K2NaCdF6 (I4/m), (100) face, 9.0-Å-thick slab; DFT-r2SCAN (remark: doubtful: the average over energy may be far from the value at the Fermi level itself, and can even change the other way); density of electronic states g(E) within roughly 0.2 eV on either side of the Fermi level: 1.205 states/eV per atom
Pt5PdCu6 (P2/m), (001) surface, 13.0 Å film; DFT-r2SCAN; density of electronic states g(E) within roughly 0.2 eV on either side of the Fermi level: 0.822 states/eV per atom
CaLa2Pd2 (P4/mbm), (100) face, 11.9-Å-thick slab; r2SCAN+SOC; density of electronic states g(E) within roughly 0.2 eV on either side of the Fermi level: 0.943 states/eV per atom
PdGa3 (Cmcm), (100) face, 8.5-Å-thick slab; r2SCAN+SOC; density of electronic states g(E) within roughly 0.2 eV on either side of the Fermi level: 0.261 states/eV per atom
CoNiTe4 (C2/m), (010) face, 5.7-Å-thick slab; AM05; density of electronic states g(E) within roughly 0.2 eV on either side of the Fermi level: 0.860 states/eV per atom
Ta5WRu4 (P4/mmm), (101) face, 9.4-Å-thick slab; BLYP; density of electronic states g(E) within roughly 0.2 eV on either side of the Fermi level: 0.772 states/eV per atom
PdGa (P213); HSEsol; density of electronic states g(E) within roughly 0.2 eV on either side of the Fermi level: 0.226 states/eV per atom
CoPd4Al5 (P4/mmm), (101) face, 8.7-Å-thick slab; DFT-r2SCAN; density of electronic states g(E) within roughly 0.2 eV on either side of the Fermi level: 0.387 states/eV per atom; degree of spin polarisation around E_F: -3.14 %; max. atomic spin moment m_s: 0.943 Bohr magnetons
CrRh8, (100) film, about 8 Å thick ({110} on the underlying cubic axes), with Ir for the outermost Rh; DFT-HSE06; density of electronic states g(E) within roughly 0.2 eV on either side of the Fermi level: 0.899 states/eV per atom
Zr2MoN3 (C2/m), (100) face, 17.1-Å-thick slab; DFT-HSE06; density of electronic states g(E) within roughly 0.2 eV on either side of the Fermi level: 0.282 states/eV per atom
SnReS4 (Pmma), sheet, 2 monolayers; DFT-r2SCAN; density of electronic states g(E) within roughly 0.2 eV on either side of the Fermi level: 0.389 states/eV per atom
HfB (Cmcm), (001) surface, 8.0 Å film; DFT-HSE06; density of electronic states g(E) within roughly 0.2 eV on either side of the Fermi level: 0.307 states/eV per atom
1T-Ta2CS2 (P-3m1), sheet, 3 monolayers; TM; density of electronic states g(E) within roughly 0.2 eV on either side of the Fermi level: 0.275 states/eV per atom
Y3Sn7 (Cmmm); DFT-r2SCAN; density of electronic states g(E) within roughly 0.2 eV on either side of the Fermi level: 0.370 states/eV per atom
SrRh2SiAs (I4mm), (100) surface, 4.1 Å film; DFT-HSE06 (remark: doubtful); density of electronic states g(E) within roughly 0.2 eV on either side of the Fermi level: 0.385 states/eV per atom
Zr4Sb2AsP (P-3m1); vdW-DF-C09; density of electronic states g(E) within roughly 0.2 eV on either side of the Fermi level: 0.248 states/eV per atom